When Ge at the Σ7 (321)[-111] symmetric tilt grain boundary in bcc Mo (one solute atom per 0.93 nm²) is calculated with PBEsol (remark: only its sign in r2SCAN was checked against measurements), the Rice-Wang change in the work of separation per solute atom (negative if embrittling) (solute at its most stable site on either fracture surface) is -1.13 eV. When a near-interface O vacancy at SiO2 on fully relaxed Si0.25Ge0.75(001) (0.1 Å into the Si0.25Ge0.75 from interface 1, total charge +1, reaction: Si-H-Si → Si-Si + H on a nearby anion) is calculated with r2SCAN + harmonic transition-state theory (remark: one path at one site in one model; only H's modes are counted; no tunnelling; not checked against measurements), the kinetic isotope effect on the forward rate, hydrogen over deuterium (at 125 °C) is 1.9 and the kinetic isotope effect on the forward rate, hydrogen over deuterium (at 400 °C) is 1.6. We ran rev-vdW-DF2//r2SCAN+rVV10 on the etch step *Sn + *OH + HBr(g) → *Sn-Br + H2O(g) (HBr turning OH into H2O) on hydroxylated rutile SnO2(110), with 4.7 terminal OH and 4.7 bridging OH per nm² (1.29 nm² slab model) (remark: not checked against measurements; sensitive to the slab's thickness) and found that its adsorption energy before reaction (negative if bound) is -0.32 eV, its reaction energy (from the separated reactants to the separated products) is -0.48 eV, its reaction energy (from the separated reactants to the adsorbed products, before desorption) is -0.81 eV and its desorption energy of the gaseous product is 0.33 eV. When a Cl atom (in BCl2; bonded to B, and to W of the surface) of the adsorbed product of the step BCl3 → BCl2* + Cl* on bare W(110) (coverage 0.88 per nm²) is calculated with RPBE ΔSCF on r2SCAN+rVV10 geometries (remark: not checked against measurements; the product may have lower forms), the core-level Cl 2p3/2 binding-energy shift (relative to Cl bonded to B in gaseous BCl3, after adding the adsorbate-free surface's work function) is -2.86 eV. We ran r2SCAN+rVV10 on rock salt GaN with Zn on 6.25% of the cation sites and W on 2.08% of the cation sites (stress-free, one quasi-random Ga44Zn3WN48 cell) and found that its mean Bader charge of Ga is 1.76 e, its mean Bader charge of Zn is 1.22 e, its mean Bader charge of W is 2.62 e and its mean Bader charge of N is -1.74 e. We ran LDA on Hf0.75Zr0.25O2 with the monoclinic P21/c structure, Gd acceptors on 12.5% of the cation sublattice, O-site vacancies (3.12%) providing charge compensation (zero pressure, one Hf21Zr7Gd4O62 SQS) (remark: not checked against measurements) and found that its shortest edge of the pseudocubic cell is 5.113 Å, its middle edge of the pseudocubic cell is 5.173 Å and its longest edge of the pseudocubic cell is 5.258 Å. We ran G0W0 from r2SCAN + r2SCAN+rVV10 relaxation energies on Sc incorporated on the Mo sublattice (Sc_{Mo}) in 3R-MoS2 (R3m) (remark: less sure for a partly filled d or f shell; not converged with the cell's size; not checked against measurements) and found that its transition level above valence band (-1/-2) is 0.88 eV. We ran r2SCAN+rVV10 on the reaction O-InMe2* + O3 → O-InMe(OOOMe)* (oxidant's insertion; following O-H* + InMe3 → O-InMe2* + CH4; the grafted In is bonded to one O and one OH of the surface) on hydroxylated bixbyite In2O3(111), OH_br density = 3.4 nm⁻² (br = bridging) (lateral cell area of 1.78 nm²) (remark: the saddle may be that of another motion) and found that its In-O distance at the transition state (a bond that the reaction forms) is 2.17 Å, its C-O distance at the transition state (a bond that the reaction forms) is 2.65 Å, its In-C distance at the transition state (a bond that the reaction breaks) is 2.98 Å and its lower bound on the transition state's imaginary frequency is 89 cm-1. We ran r²SCAN on a Zn atom (bonded to 4 O; 2.66 Å from the defect) at an O vacancy holding two H (charge +2; as one H on metal and a hydroxyl; the missing O was bonded to 3 In and 1 Zn; nearest metals In at 2.2 Å, In at 2.4 Å, Zn at 2.5 Å, In at 3.1 Å and In at 3.2 Å) in amorphous oxide with a metal composition of In:Ga:Zn = 1:3:6 (remark: not checked against measurements; a learned potential made the glass; without the cell's charged background, about 0.2 eV higher per unit of positive charge; with the core hole its sign may differ) and found that its initial-state Zn 1s binding-energy shift (relative to its element's mean in the defect-free film) is -0.30 eV and its initial-state Zn 1s binding-energy shift (relative to the same atom without the defect) is 0.03 eV. We ran ωB97M-V/SMD//B3LYP-D4 on oxidation of the Si-H bond of Si(OSiH3)2(SiH3)-H by H2O2 in aqueous HCl-containing solution, Si(OSiH3)2(SiH3)-H modelling native SiOx on Si (3 additional explicit water molecules, 1 M preassociated etchant, single-step oxidation) (remark: this method missed its lab check; the change with temperature is unreliable) and found that its Gibbs energy barrier at 80 °C (largest rise from the reactants or any minimum reached first) is 137.0 kJ/mol and its log10 of the Eyring rate per bond in s⁻¹ (80 °C, 1 mol/L of preassociated etchant) is -7.4. When an O atom (neighbours Zn at 1.91 Å (which has 4 O), Zn at 2.00 Å (5 O), In at 2.11 Å (6 O), Zn at 2.40 Å (5 O)) in amorphous In-Zn oxide (In:Zn = 1:2) (defect-free, quenched sample 3, 1 eV broadening, energy scale calibrated to ZnO's measured peak) is calculated with r2SCAN with half a core hole (remark: not checked against measurements; a learned potential made the glass), the peak cross-section of the O K-edge absorption (1st of 2 peaks) is 1.06 Mb and the peak cross-section of the O K-edge absorption (2nd of 2 peaks) is 1.13 Mb. When an O atom (neighbours Ga at 1.86 Å (which has 4 O), Ga at 1.98 Å (6 O), In at 2.19 Å (6 O); 2.5 Å from the defect) at interstitial H (charge -1; as H on metal; nearest metals In at 1.8 Å, Zn at 2.5 Å, Ga at 2.9 Å, In at 3.1 Å and Ga at 3.1 Å) in amorphous InGaZnO4 generated with a cooling rate of 3 K/ps is calculated with HSE06 ΔSCF on r2SCAN geometries (remark: not checked against measurements; a learned potential made the glass; usually not the lowest form at this charge; includes a lasting rearrangement of the glass; without the cell's charged background, about 0.2 eV higher per unit of positive charge), the core-level O 1s binding-energy shift (relative to its element's mean in the defect-free film) is -0.45 eV.